Calculated properties

molybdenite (molybdenum disulfide) (P63/mmc), arsenic substituting for molybdenum
functional: HSE06 hybrid DFT
remark: this method missed its lab check
lowest stable charge: -1 e